Computed values

B3LYP-D4/C-PCM predicts that aqueous-phase scission of the silicon–tin bond in SiH₃-SnH₃ (a molecular model for SiGeSn) by HF (1 M etchant, 3 more waters treated explicitly, associative channel) (remark: this method missed its lab check; rough, as its top isn't a saddle) has a rise in G at 25 °C evaluated between the same two points as the ωB97M-V barrier of 85.1 kJ mol⁻¹. B3LYP-D4/C-PCM predicts that the aqueous cleavage of the Si-O bond of Si(OH)3-OSiH3 (a cluster model of SiO2) by water (helped by acetic acid) (3 further explicit waters, etchant at 1 mol/L, associative path) (remark: this method missed its lab check) has a rise in G at 25 °C evaluated between the same two points as the ωB97M-V barrier of 77.7 kJ mol⁻¹.